Computed values

Crystal; Symmetry; Case; Functional; Remark; Energy of formation [eV]
tetragonal RhPd8; I4/mmm; neutral Rh-on-Pd antisite (next to 10 Pd and 2 Rh), in the rhodium-rich limit, using a cell of 27 atoms; DFT (PBEsol); -; 0.27
tetragonal Zr6Sn2O; P4/mnc; neutral Sn monovacancy, 36 atoms per supercell, pure elements as reference; r2SCAN meta-GGA; -; 4.06
tetragonal Sc2HfIn3; P4/mmm; neutral In monovacancy (next to 4 In and 8 Sc), 24 atoms per supercell, pure elements as reference; r2SCAN+SOC; doubtful: it includes the strain energy of another functional's geometry; 2.32
cubic IrCo7; Fm-3m; neutral Ir-on-Co antisite (next to 12 Co), in the iridium-rich limit, using a cell of 32 atoms; MACE-MPA-0 (machine-learned potential); -; 0.19
trigonal TlGeSbBr6; P312; neutral Li interstitial, 27 atoms per supercell, pure elements as reference; HSE06 hybrid DFT; doubtful: it includes the strain energy of another functional's geometry; -0.59
tetragonal ordered BeCd0.5Hg0.5Te2; I-4; neutral Te monovacancy, 40 atoms per supercell, pure elements as reference; PET-OMAD-S (machine-learned potential); -; 2.30
HfVS2Se2; -; neutral Hf vacancy in a sheet, 36-atom cell, from the pure elements; HSE06 hybrid DFT; doubtful: it includes the strain energy of another functional's geometry; 8.16
triclinic AgHgF6; P-1; neutral Hg self-interstitial, 32 atoms per supercell, pure elements as reference; DFT-LDA; doubtful: it includes the strain energy of another functional's geometry; -4.61